We ran PBEsol on rescaled r²SCAN geometries on interstitial iodine in titanium(IV) carbide (TiC) (space group Fm-3m) (kick-out configuration with I on the C site, in equilibrium with 1 bar HI and 1 bar H2, provided no compound precipitates) (remark: not checked against measurements; the small cell strains the interstitial, raising its energy) and found that its common logarithm of the equilibrium I-to-host atom ratio in solid solution at 100 °C is -128.0, its common logarithm of the equilibrium I-to-host atom ratio in solid solution at 400 °C is -73.1 and its common logarithm of the equilibrium I-to-host atom ratio in solid solution at 800 °C is -47.6.
When the I–vacancy complex in wolfram (W) (space group Pm-3n) (energetically preferred inequivalent W site, equilibrium vacancies, partial pressures of HI and H2 both 1 bar, compound formation excluded) is calculated with r²SCAN (remark: not checked against measurements), the common logarithm of the equilibrium I-to-host atom ratio in solid solution at 100 °C is -76.7, the common logarithm of the equilibrium I-to-host atom ratio in solid solution at 400 °C is -44.9 and the common logarithm of the equilibrium I-to-host atom ratio in solid solution at 800 °C is -30.0.